Calculated properties

CaRh2TlSn (space group I4mm), at 5 GPa / OFR2 / mean atomic volume: 21 Å³ per atom
Sc4La3GaO12 (space group P-1, No. 2) / TM / mean atomic volume: 14 Å³ per atom
Sn2Se3 (space group C2/m, No. 12) / BEEF-vdW / mean atomic volume: 29 Å³ per atom
chalcopyrite CdSnAs2 (space group I-42d, No. 122), +3% uniaxial deformation along [110] / SG4 / mean atomic volume: 28 Å³ per atom